DFT results

- gaseous SF4Cl⁻, singlet, anion of: chlorotetrafluorosulfur: ωB97X-D3(BJ) ZPVE 0.321 eV, lowest harmonic vibrational frequency 134 cm^-1, highest harmonic vibrational frequency 833 cm^-1